crystal	system	theory	remark	F(adsorbate)-Cu(surface) bond distance [Å]	height z (z = 0 at the top heavy atom of the adsorbate-free surface) [Å]
clean (100) surface of copper	F atom (bonded to 2 Cu of the surface; one of 2 alike) of reacted F2 (split into 2 × F (on Cu)), coverage 0.99 × 10¹⁴ cm⁻²	r²SCAN+rVV10	other products may be lower	1.93	1.5